BiSO (I4/mmm), (1 0 0) face, 3.9 Å film by r²SCAN -> ionization potential 5.39 eV